When rutile-structured TiO2 with 2 gallium substituted for titanium and 1 missing oxygen atom per 8 formula units (lowest in energy of the arrangements tried, relaxed to σ_ij = 0, Cm space group, indexed on the ideal rutile cell with a ≤ b) is calculated with DFT-LDA (remark: the same calculation in PBEsol on the r2SCAN+rVV10 structure missed its lab check), the electronic contribution to the permittivity along a is 6.14, the high-frequency relative permittivity ε_∞ in the b direction is 6.14 and the optical-frequency dielectric constant for E ∥ c is 7.02.

When perovskite SrTiO3 with 2 Y for Ti and 1 O vacancy in 8 formula units (lowest arrangement found, stress-free, space group P1, pseudocubic axes a ≤ b ≤ c) is calculated with GGA-PBEsol (remark: the same calculation in PBEsol on the r2SCAN+rVV10 structure missed its lab check), the electronic contribution to the permittivity along a is 5.00, the high-frequency relative permittivity ε_∞ in the b direction is 4.88 and the optical-frequency dielectric constant for E ∥ c is 4.75.

We ran PBEsol on r2SCAN+rVV10 geometries on the perovskite polymorph of CaTiO3 ((001) film clamped to the lattice of SrMoO3, space group Pmn21, pseudocubic axes a ≤ b) (remark: this method missed its lab check) and found that its electronic contribution to the permittivity along a is 5.33, its high-frequency relative permittivity ε_∞ in the b direction is 5.33 and its optical-frequency dielectric constant for E ∥ c is 5.82.

When rutile-structured TiO2 with 1 magnesium substituted for titanium and 1 missing oxygen atom per 16 formula units (lowest in energy of the arrangements tried, relaxed to σ_ij = 0, Cm space group, indexed on the ideal rutile cell with a ≤ b) is calculated with DFT-LDA (remark: the same calculation in PBEsol on the r2SCAN+rVV10 structure missed its lab check), the electronic contribution to the permittivity along a is 6.68, the high-frequency relative permittivity ε_∞ in the b direction is 6.68 and the optical-frequency dielectric constant for E ∥ c is 7.97.

When rutile TiO2 ((110) film strained 25% of the way to the lattice of RhO2, space group Ima2, the ideal rutile cell's axes a ≤ b) is calculated with GGA-PBEsol (remark: the same calculation in PBEsol on the r2SCAN+rVV10 structure missed its lab check; its symmetry isn't settled), the electronic contribution to the permittivity along a is 7.38, the high-frequency relative permittivity ε_∞ in the b direction is 7.38 and the optical-frequency dielectric constant for E ∥ c is 8.80.

We ran PBEsol on r2SCAN+rVV10 geometries on oxygen-deficient Al-doped rutile TiO2 (4 Ti-site Al and 2 O vacancies in 12 f.u.) (lowest arrangement found, stress-free, space group Pmma, the ideal rutile cell's axes a ≤ b) (remark: this method missed its lab check) and found that its electronic contribution to the permittivity along a is 5.05, its high-frequency relative permittivity ε_∞ in the b direction is 5.05 and its optical-frequency dielectric constant for E ∥ c is 5.98.

We ran GGA-PBEsol on Ruddlesden-Popper Sr2TiO4 with 1 La for Sr and 1 Al for Ti in 4 formula units (lowest arrangement found, stress-free, space group Pmm2, the ideal Ruddlesden-Popper cell's axes a ≤ b) (remark: the same calculation in PBEsol on the r2SCAN+rVV10 structure missed its lab check) and found that its electronic contribution to the permittivity along a is 4.90, its high-frequency relative permittivity ε_∞ in the b direction is 4.90 and its optical-frequency dielectric constant for E ∥ c is 4.71.

We ran GGA-PBEsol on rutile TiO2 with 1 Al_Ti and 1 H_i per 8-f.u. cell (lowest-energy ordering identified, epitaxial (001) film strained biaxially by 0%, P1, parent rutile axes with a ≤ b) (remark: the same calculation in PBEsol on the r2SCAN+rVV10 structure missed its lab check) and found that its electronic contribution to the permittivity along a is 6.37, its high-frequency relative permittivity ε_∞ in the b direction is 6.45 and its optical-frequency dielectric constant for E ∥ c is 7.46.